{"formula": "adsorbed CCCC on Ir(111)", "xc": "r2SCAN+rVV10//rev-vdW-DF2", "remark": "the same calculation in rev-vdW-DF2 missed its lab check", "formation energy (against CH4(g) and H2(g)) [eV]": 7.85}
{"formula": "reaction CF3C(O)2CHC(CF3)O* → hfac* + O* on Cu(111)", "case": "hfac: hexafluoroacetylacetonate", "xc": "harmonic transition-state theory on RPBE//rev-vdW-DF2", "log10 of the forward rate constant in s⁻¹ (200 °C)": 10.7, "log10 of the forward rate constant in s⁻¹ (300 °C)": 11.2, "log10 of the forward rate constant in s⁻¹ (400 °C)": 11.5, "log10 of the backward rate constant in s⁻¹ (300 °C, per site at unit coverages)": 6.8}
{"formula": "amorphous Si3N4 with 4.3 NH2 and 4.3 NH per nm²", "case": "reaction N-H* + Ti(NMe2)4 → N-Ti(NMe2)3* + HNMe2 (Ti(NMe2)4 = tetrakis(dimethylamido)titanium), 1.16 nm² cell", "xc": "HSE06-D3(BJ)//r2SCAN+rVV10", "remark": "r2SCAN+rVV10 missed its lab check on barriers; its edge-sharing tetrahedra may be unusually reactive; one patch of a glass that a learned potential made; the slab has a lower form", "activation barrier (from the adsorbed state) [eV]": 0.56, "transition-state energy (relative to the separated reactants) [eV]": -0.48}
{"formula": "F–Sr pair (neutral atoms, isolated)", "case": "lowest electronic state found", "xc": "scalar-relativistic r2SCAN", "highest occupied orbital energy (0.15 Å apart) [eV]": -4.79, "highest occupied orbital energy (0.2 Å apart) [eV]": -4.54, "highest occupied orbital energy (0.25 Å apart) [eV]": -4.56, "highest occupied orbital energy (0.3 Å apart) [eV]": -3.84, "highest occupied orbital energy (0.35 Å apart) [eV]": -4.69, "highest occupied orbital energy (0.4 Å apart) [eV]": -4.74}
{"formula": "Si–N bond cleavage by F⁻ in the silicon nitride cluster model Si(OH)F2-NHSiH3 in aqueous solution", "case": "3 further explicit waters, etchant at 1 mol/L, associative path", "xc": "ωB97M-V/C-PCM//B3LYP-D4", "remark": "this method missed its lab check", "Gibbs energy of the third intermediate relative to the separated reactants (adduct, 25 °C) [kJ/mol]": -12.1, "Gibbs energy of the fourth transition state relative to the separated reactants (Si-N breaks, 25 °C) [kJ/mol]": 0.3, "Gibbs energy of the product complex relative to the separated reactants (25 °C) [kJ/mol]": -36.5}
{"formula": "disordered RuO2 layer on Ru(0001), with 3.8 OH per nm² (a model of ruthenium's native oxide)", "case": "reaction MoCl5 → MoCl4* + Cl* at a full inhibitor layer of acetic acid (bound by AcOH + OH* → C2H3O2* + H2O; 3.8 per nm²), less one molecule per cell,, 1.57 nm² cell, gas at 10 Pa", "xc": "transition-state theory on rev-vdW-DF2//r2SCAN+rVV10", "remark": "not checked against measurements; its electronic state is in doubt; one patch of a glass that a learned potential made; the reference layer relaxed to a lower form; with estimated vibrations", "log10 of the rate constant of the reaction from the adsorbed state in s⁻¹ (400 °C)": 10.0}
{"formula": "Al", "sg": "Fm-3m, No. 225", "case": "La_Al at the (111) CTB, relative to its site in the bulk", "xc": "r2SCAN (VASP)", "remark": "not checked against measurements; the reference site may not be converged", "site energy (0.0 Å from the fault's middle, in hexagonal stacking) [eV]": -0.164, "site energy (2.3 Å from the fault's middle, in cubic stacking) [eV]": -0.192, "site energy (4.6 Å from the fault's middle, in cubic stacking) [eV]": 0.055, "site energy (6.9 Å from the fault's middle, in cubic stacking) [eV]": 0.042}
{"formula": "Nb–Hg pair (neutral atoms, isolated)", "case": "lowest electronic state found, spin-unrestricted", "xc": "scalar-relativistic r2SCAN", "expectation value of S² (0.8 Å apart)": 3.77, "expectation value of S² (0.9 Å apart)": 8.76, "expectation value of S² (1 Å apart)": 8.76, "expectation value of S² (1.1 Å apart)": 8.76, "expectation value of S² (1.2 Å apart)": 8.76, "expectation value of S² (1.3 Å apart)": 8.76}
{"formula": "beta-Ga2O3", "sg": "C2/m, No. 12", "case": "Co-on-Ga substitution (CoGa), charge -1, spin 3/2, on the Ga site with 6 O at a mean 2.00 Å, about Cs symmetry, nucleus: O with 2 Ga at 1.81 Å and 1 Co at 2.00 Å, 2.0 Å from the atom with the most spin", "xc": "HSE06", "net p spin on the atom (in its PAW sphere) [electrons]": 0.030}
{"formula": "V2Al5Ge5", "sg": "Cmcm, No. 63", "case": "r2SCAN structure, axes a < c < b", "xc": "r2SCAN + spin-orbit coupling", "ballistic conductance per area (across the (111) plane) [×10¹⁵ S/m²]": 0.229}
{"formula": "rutile TiO2 codoped with 1 B_Ti and 1 Ta_Ti per 8 f.u.", "case": "lowest arrangement found, stress-free, space group P1, the ideal rutile cell's axes a ≤ b", "xc": "LDA", "remark": "not checked against measurements; undoped rutile TiO2 comes out much too soft; includes local shifts around the defects", "mean polar displacement of Ti along a [Å]": 0.019, "mean polar displacement of Ti along b [Å]": 0.026, "mean polar displacement of Ti along c [Å]": 0.049}
{"formula": "the gas-phase dissociation SnH(SiH3) → Sn(SiH3) + H", "xc": "ωB97M-V//ωB97X-D3(BJ)", "remark": "not checked against measurements", "bond dissociation energy at 0 K [eV]": 2.56}
{"formula": "*CH3CC → *CH2CC + *H over Ru(10-11)", "xc": "rev-vdW-DF2", "remark": "this method missed its lab check", "activation barrier from the adsorbed reactant [eV]": 0.67}
{"formula": "Sc3GaC", "sg": "Pm-3m, No. 221", "case": "r2SCAN structure", "xc": "r2SCAN + spin-orbit coupling + Boltzmann transport with a constant mean free path", "remark": "not checked against measurements; its Fermi surface is small, so slight doping could change this greatly", "transverse orbital magnetoresistance Δρ/ρ (averaged over three axes, with field times mean free path at 100 T nm) [%]": 5.6, "transverse orbital magnetoresistance Δρ/ρ (averaged over three axes, with field times mean free path at 1000 T nm) [%]": 200, "longitudinal orbital magnetoresistance Δρ/ρ (averaged over three axes, with field times mean free path at 100 T nm) [%]": 1.4, "longitudinal orbital magnetoresistance Δρ/ρ (averaged over three axes, with field times mean free path at 1000 T nm) [%]": 12}
{"formula": "bare W(110) slab", "case": "reaction Hf(NMe2)4 → C8H23HfN4* + H* (by C-H scission; Hf(NMe2)4 = tetrakis(dimethylamido)hafnium) at a full inhibitor layer of butanal (bound by butanal → C4H7O* + ½ H2; 4.0 per nm²), 1.48 nm² cell", "xc": "rev-vdW-DF2//r2SCAN+rVV10", "remark": "not checked against measurements; an unconfirmed saddle", "transition-state energy (relative to the separated reactants) [eV]": 0.86, "activation barrier (from the adsorbed state) [eV]": 1.43, "shift of the transition-state energy by the inhibitor (inhibited less uninhibited surface, each at its best site) [eV]": 3.90}
{"formula": "C", "sg": "Fd-3m, No. 227", "case": "substitutional Y (YC), neutral, 1 unpaired electron", "xc": "PBEsol", "remark": "from a small supercell, whose images affect the defect strongly; rough, as its distortion may be an artifact of one k-point", "distance from Y to C (the nearest C) [Å]": 1.93, "distance from Y to C (the 2nd nearest C) [Å]": 1.94, "distance from Y to C (the 3rd nearest C) [Å]": 1.97, "distance from Y to C (the 4th nearest C) [Å]": 2.07}
{"formula": "C-type Y2O3", "case": "Si–vacancy defect pair (SiY–VO), in its lowest form at each charge", "xc": "HSE06", "remark": "the supercell may bias an open shell's anisotropy; not checked against measurements", "change in formation energy at a hydrostatic volume change of -1.5% (charge +2, Fermi level at the valence band top) [meV]": -178, "change in formation energy at a hydrostatic volume change of +1.5% (charge +2, Fermi level at the valence band top) [meV]": 153, "change in formation energy at -2% biaxial strain in the (001) plane in the most favourable orientation (charge +2, Fermi level at the valence band top) [meV]": -269, "change in formation energy at +2% biaxial strain in the (001) plane in the most favourable orientation (charge +2, Fermi level at the valence band top) [meV]": 235, "change in formation energy at -1% strain under uniaxial stress along [110] in the most favourable orientation (charge +2, Fermi level at the valence band top) [meV]": -72, "change in formation energy at +1% strain under uniaxial stress along [110] in the most favourable orientation (charge +2, Fermi level at the valence band top) [meV]": 25}
{"formula": "SiMe2(NMe2)2 adsorbed on hydroxylated monoclinic HfO2(-111), with 2.3 terminal OH, 2.3 bridging OH and 2.3 H2O per nm²", "case": "coverage 0.76 per nm², intact", "xc": "ωB97M-V//r2SCAN+rVV10", "remark": "not checked against measurements", "adsorption energy (negative if bound) [eV]": -0.91}
{"formula": "4H-SiC", "case": "O–O defect pair (O(C)–O(i)), 4H polytype, charge +1, spin 1/2, on the hexagonal site of C, about Cs symmetry, nucleus: Si with 4 C at 1.88 to 1.90 Å, 3.05 Å from the atom with the most spin, mean of 2 alike", "xc": "DD-PBE0 on HSE06 geometries", "remark": "this charge is never the stable one; the isotropic part lacks core polarization", "isotropic ²⁹Si hyperfine coupling a [MHz]": -20.6, "axial ²⁹Si hyperfine coupling b (A∥ = a + 2b) [MHz]": -0.79}
{"formula": "wurtzite GaN", "sg": "P63mc, No. 186", "case": "O interstitial defect (O(i)), net spin 1 μB at charge +1 and 0 μB at charge 0", "xc": "r2SCAN", "remark": "the same atoms are lower as another defect; from an extrapolated curve; such values missed their lab check", "relaxation energy (charge +1, from the geometry of charge 0) [eV]": 1.08, "Huang Rhys factor (charge +1, from the geometry of charge 0)": 35}
{"formula": "TiAl thermal ALD (Ti(CH3)Cl3 → Al(CH3)3 → H2) on Al-terminated gamma-TiAl(110)", "case": "doses: 10 Pa for 2 s then 100 Pa for 10 s then 100 Pa for 10 s, with 5 s purges", "xc": "a mean-field microkinetic model on optB88-vdW//rev-vdW-DF2 (worse than guessing on published processes)", "remark": "this model missed its lab check; growth from the precursor alone may be false; the model has no sink for the precursor's carbon, so any that stays limits growth; saturation is unsure, as dense layers rebuild the surface; no growth of TiAl, with solid TiC favoured; that may be false, as this functional puts deposition too far uphill; the precursor alone deposits more if its residues can form a compound; not yet steady", "net Al growth per cycle (300 °C) [atoms/nm²]": 0.046, "net Ti growth per cycle (300 °C) [atoms/nm²]": 0.00}
{"formula": "gas-phase negative ion formation via e⁻ + TiOI → TiI + O⁻", "xc": "PBE0-D3(BJ)//ωB97X-D3(BJ)", "remark": "not checked against measurements", "thermochemical threshold energy at 0 K [eV]": 5.45}
{"formula": "α-cristobalite SiO2(101) with 4.9 OCH3 per nm²", "case": "band of the rock of CH3 bonded to O (16 modes per cell), 1.6 nm² cell", "xc": "PBEsol", "remark": "such values missed their lab check in r2SCAN+rVV10", "harmonic wavenumber (intensity-weighted mean) [cm-1]": 1176}
{"formula": "surface reaction MoH(CO)2_ads → MoH(CO)_ads + CO_ads over Mo(110)", "xc": "harmonic transition-state theory on optB88-vdW//rev-vdW-DF2", "remark": "the same calculation in rev-vdW-DF2 missed its lab check on barriers", "log10 of the forward rate constant in s⁻¹ (200 °C)": 8.2, "log10 of the forward rate constant in s⁻¹ (300 °C)": 9.1, "log10 of the forward rate constant in s⁻¹ (400 °C)": 9.7, "log10 of the backward rate constant in s⁻¹ (300 °C, per site at unit coverages)": 10.9}
{"formula": "amorphous indium-gallium oxide (1:1 In:Ga)", "case": "Ga atom (bonded to 4 O; to 5 O without the defect; 2.27 Å from the defect) at an O vacancy holding two H (charge +2; as one H on metal and a hydroxyl; the missing O was bonded to 1 In and 2 Ga; nearest metals In at 2.0 Å, Ga at 2.2 Å, Ga at 2.2 Å, Ga at 3.2 Å and In at 3.3 Å)", "xc": "r2SCAN", "remark": "such values missed their lab check; a learned potential made the glass; the structure isn't a minimum in HSE06", "quadrupole coupling C_Q of ⁷¹Ga [MHz]": 18.5, "field-gradient asymmetry η": 0.78}
{"formula": "In2O3 (Ia-3) with Si on 3.12% of the In sites (9.5×10²⁰ cm⁻³)", "case": "periodic array of neutral dopants, site beside 6 O, at the undoped r2SCAN lattice, a competing form, moved to the site beside 6 O, site symmetry 2", "xc": "r2SCAN", "remark": "not checked against measurements", "energy relative to the preferred form with site symmetry -3 [eV]": 0.14, "mean nearest-neighbor distance of Si [Å]": 2.030, "shortest nearest-neighbor distance of Si [Å]": 1.692, "longest nearest-neighbor distance of Si [Å]": 2.701, "displacement of Si from the lattice site [Å]": 0.32}
{"formula": "amorphous InGaZnO4 of low density (5.24 g/cm³)", "case": "H atom (of a hydroxyl; nearest O at 0.970 and 2.48 Å; its O has Zn at 1.97 Å (which has 4 O), Zn at 2.17 Å (4 O), In at 2.20 Å (5 O)) at interstitial H (charge +1; as a hydroxyl; nearest metals Zn at 2.4 Å, In at 2.6 Å, Zn at 2.6 Å, Zn at 2.8 Å and In at 2.9 Å)", "xc": "HSE06 on r2SCAN geometries", "remark": "such values missed their lab check, which had only other elements; a learned potential made the glass", "quadrupole coupling C_Q of ²H [MHz]": 0.290, "field-gradient asymmetry η": 0.04}
{"formula": "monoclinic (P21/c) ZrO2 with Y on 6.25% of the cation sites and compensating vacancies on 1.56% of the O sites", "case": "stress-free, one quasi-random Zr30Y2O63 cell", "xc": "r2SCAN+rVV10", "monoclinic angle [degrees]": 99.2, "volume per cation site [Å³]": 35.53}
{"formula": "N2H4 on O-terminated TiN(111), with 1 ML O in the next-layer N sites and 1/3 of the O atoms capped by H", "case": "coverage 1.08 per nm², intact", "xc": "r2SCAN+rVV10", "remark": "an idealized termination; at best metastable, as a reacted form is lower in r2SCAN+rVV10", "net Bader charge on the adsorbate [e]": 0.11, "work function change on adsorption [eV]": -0.39}
{"formula": "gas-phase negative ion formation via e⁻ + SiHFClI → SiHFCl + I⁻", "xc": "B2GP-PLYP-D3(BJ)//ωB97X-D3(BJ)", "remark": "not checked against measurements", "thermochemical threshold energy at 0 K [eV]": 0.31}
{"formula": "gas-phase reaction Al(CH3CH(CH2)CH3)2(CH3) → Al(CH3CH(CH2)CH3)2 + CH3", "xc": "a collision-limit estimate on CCSD(T)//PBE0-D3(BJ) with Lindemann falloff", "remark": "not checked against measurements", "log10 of an upper bound on the rate constant in s⁻¹ (300 °C, in 100 Pa of N2)": -13.5}
{"formula": "vacancy-compensated Al-doped Pca2₁ HfO2, Al on 6.25% of cation sites and vacancies on 1.56% of O sites", "case": "clamped to the polar phase's (111) plane at 0% biaxial strain, in its own lowest orientation, one quasi-random Hf30Al2O63 cell", "xc": "LDA", "remark": "not checked against measurements", "energy relative to the polar Pca21 film [meV per formula unit]": 0.0}